DFT results

We ran r²SCAN on HSE06 geometries on the silver interstitial (Ag_i) in alpha-aluminum(III) oxide (space group R-3c) (charge 0, spin 1/2, about C3 symmetry, nucleus: O with 4 Al at 1.78 to 2.10 Å, 1.78 Å from the atom with the most spin, mean of 3 alike) (remark: this charge is never the stable one; in a test radical the isotropic part was over 25% off the all-electron value) and found that its isotropic hyperfine parameter a for ¹⁷O is -33.3 MHz and its anisotropic ¹⁷O hyperfine coupling constant b (A∥ = a + 2b) is -3.02 MHz.
We ran harmonic transition-state theory on RPBE//rev-vdW-DF2 on the reaction Al(Me-amd)Cl2* → Al(Me-amd)Cl* + Cl* on Al-terminated Ni2Al3(10-11) (Me-amd: N,N'-dimethylacetamidinate) (remark: the barrier may be far too high, as the path may not begin at the reactant's lowest pose) and found that its log₁₀ of the forward rate constant kf (s⁻¹) at 200 °C is 12.2, its log₁₀ of the forward rate constant kf (s⁻¹) at 300 °C is 12.6, its log₁₀ of the forward rate constant kf (s⁻¹) at 400 °C is 12.8, its lg(k_rev/s⁻¹) at 300 °C, site-normalised, unit coverages is 5.7 and its log10 of the reactive sticking probability at 300 °C is -2.7.
We ran r²SCAN ΔSCF on r²SCAN+rVV10 geometries on an O atom (in H3OSi; bonded to H and Si) of reacted SiH3(OH) (split into H3OSi (on Cu) and H (on Cu)) on adsorbate-free Cu(111) (surface coverage 1.14 nm⁻²) (remark: not checked against measurements; other products may be lower) and found that its O 1s CLS with the bare substrate's work function added, vs. gaseous SiH3(OH) (O site bonded to H and Si) is -2.74 eV, its initial-state part of the O 1s shift (relative to O bonded to H and Si in gaseous SiH3(OH), after adding the adsorbate-free surface's work function) is 0.37 eV and its final-state (screening) part of the O 1s shift (relative to O bonded to H and Si in gaseous SiH3(OH), after adding the adsorbate-free surface's work function) is -3.11 eV.
We ran r²SCAN+rVV10 on a Pbcn GeO2 (001) slab model (α-PbO2 prototype, 8 cation layers, no substrate) (indices defined for lattice constants 4.3, 5.3, 4.8 Å, nothing adsorbed) (remark: not checked against measurements) and found that its surface stress along the 4.30 Å cell edge (tensile positive) is -0.88 N/m and its surface stress σs perpendicular to the 4.30 Å cell vector (negative if compressive) is -5.73 N/m.